Calculated properties

| crystal | symmetry | case | theory | result |
|---|---|---|---|---|
| MgZrF6 | R-3, no. 148 | - | DFT-r2SCAN | density 3.12 g/cm³; energy above competing phases -3 meV/atom; cohesive energy 5.55 eV/atom |
| Ac2CuFeO6 | R-3, no. 148 | - | r2SCAN+U | density 9.03 g/cm³; energy above competing phases -8 meV/atom |
| SmOCl | P4/nmm, no. 129 | - | r2SCAN+rVV10 | density 6.35 g/cm³; energy above competing phases -191 meV/atom |
| Mn2RuO6 | P42/mnm, no. 136 | - | DFT-r2SCAN | density 5.85 g/cm³; energy above competing phases -5 meV/atom; cohesive energy 5.05 eV/atom |
| 2H-AgNiO2 | P63/mmc, no. 194 | - | r2SCAN+rVV10 | density 7.37 g/cm³; energy above competing phases -57 meV/atom; cohesive energy 4.29 eV/atom; states at Fermi level 0.38 per eV per atom |
| TiBe2Si2 | P4/mmm, no. 123 | - | DFT-r2SCAN | density 3.23 g/cm³; energy above competing phases 341 meV/atom; cohesive energy 4.33 eV/atom; states at Fermi level 0.37 per eV per atom |
| LaAlN2 | P4/nmm, no. 129 | - | r2SCAN+rVV10 | density 6.14 g/cm³; cohesive energy 5.95 eV/atom |
| Y2MnCo2Ni | C2/m, no. 12 | - | DFT-r2SCAN | density 7.02 g/cm³; cohesive energy 4.43 eV/atom; states at Fermi level 0.52 per eV per atom |
| Hf7Ti2N8Cl2 | P-3m1 | no spin | DFT-PBE | density 10.05 g/cm³; cohesive energy 6.94 eV/atom; states at Fermi level 0.37 per eV per atom |
| DyB2O4Cl | P-1, no. 2 | - | r2SCAN+rVV10 | density 4.81 g/cm³; energy above competing phases 42 meV/atom |
| MnF4 | Cmce, no. 64 | - | r2SCAN+U | density 3.72 g/cm³; energy above competing phases 57 meV/atom |
| Tm5Al2Ge | Fmmm, no. 69 | - | DFT-r2SCAN | density 8.34 g/cm³; energy above competing phases 38 meV/atom; states at Fermi level 0.56 per eV per atom |